amorphous In80Si20 oxide; r2SCAN+rVV10 (remark: a learned potential made the glass); ion-clamped dielectric constant: 3.94; relative permittivity ε_r (static): 13.8
a-Ta2O5–Ga2O3–Nb2O5 (77 mol% Ta2O5, 18 mol% Ga2O3, 5 mol% Nb2O5); r²SCAN (remark: a learned potential made the glass); DC dielectric constant: 15.601